(010)-oriented HfNb$_{3}$C$_{2}$N$_{2}$ surface in No. 8, 6.1 Å film by optB88-vdW (remark: doubtful: the cells may differ in a second way, such as a distortion that only some of them made, so their differences needn't come from the stated change) => density of states within about 0.2 eV of the Fermi energy 0.443 states/eV per atom
SnGeSb$_{4}$Te$_{8}$ in No. 12, nanosheet, 1 layer by r2SCAN => CBM effective mass 0.10 m_e
(110)-oriented Rh$_{8}$Sn surface in No. 139, 11.5 Å film by optB86b-vdW => calculated E$_{g}$ 0.00 eV
B19 TiPd in Pmma by mBEEF => density of states within about 0.4 eV of the Fermi energy 1.039 states/eV per atom
InGa$_{2}$AlAs$_{4}$ in No. 6, substitutional mercury impurity at the gallium site (Hg$_{Ga}$) (site 2 of 2), 1 in 8 by r2SCAN => substitution energy 1.70 eV
(11$\bar{2}$0)-oriented Ti$_{2}$SnN surface in No. 194, 6.3 Å film by PBEsol => density of states within about 0.2 eV of the Fermi energy 0.531 states/eV per atom
RhNi4Cu4 in I4/mmm, (100) surface, 7.6 Å film by r²SCAN+rVV10 => density of states within about 0.2 eV of the Fermi energy 0.722 states/eV per atom, near-E$_{F}$ spin polarization -60.09 %, highest spin magnetic moment among all atomic sites 0.930 μB
In$_{2}$Te$_{3}$ in No. 1, nanosheet, 2 layers by rVV10 => calculated direct band gap 0.333 eV; vs observed: bulk In2Te3 (F-43m): smallest direct gap = 1.14 eV (298 K)
Sr$_{2}$Zn$_{6}$Ga$_{3}$ in No. 189 by PBEsol => density of states within about 0.4 eV of the Fermi energy 0.407 states/eV per atom
Sn$_{3}$Ge$_{2}$ in No. 5, substitutional arsenic impurity at the tin site (As$_{Sn}$) (site 1 of 6), 1 in 18 by PBEsol => density of states within about 0.4 eV of the Fermi energy 0.170 states/eV per atom
(010)-oriented Ca$_{2}$AlBiO$_{6}$ surface in No. 14, 8.4 Å film by r²SCAN+D3(BJ)-ATM => calculated direct band gap 0.832 eV
TiTaNi$_{2}$Al$_{3}$Si in No. 25 by PBEsol => density of states within about 0.4 eV of the Fermi energy 0.675 states/eV per atom, G$_{Hill}$ 56.74 GPa, Hill-averaged Young's modulus 151.8 GPa, highest Gamma-point phonon wavenumber of the calculated cell 436.8 cm-1, isotropic Poisson ratio (VRH) 0.338, polycrystalline longitudinal sound velocity 5.845 km/s
weberite Na$_{2}$NiFeF$_{7}$, neutral iron vacancy (V$_{Fe}$), 44-atom cell, from the pure elements by HSE06 (remark: not the ground state; doubtful: it includes the strain energy of another functional's geometry) => E$_{form}$ 11.93 eV
SnHgSe$_{2}$ in No. 160, neutral tin-on-mercury antisite defect (Sn$_{Hg}$), 28-atom cell, from the pure elements by LDA (remark: doubtful: it includes the strain energy of another functional's geometry) => E$_{form}$ -1.30 eV
Co$_{2}$AlSi$_{2}$ in No. 164, substitutional ruthenium impurity at the aluminum site (Ru$_{Al}$), 1 in 6 by PBEsol => density of states within about 0.4 eV of the Fermi energy 0.461 states/eV per atom, near-E$_{F}$ spin polarization -9.41 %, total spin magnetic moment of the cell 2.624 μB, highest spin magnetic moment among all atomic sites 1.094 μB
La$_{6}$NO$_{5}$ in No. 12 by SOGGA => density of states within about 0.4 eV of the Fermi energy 0.409 states/eV per atom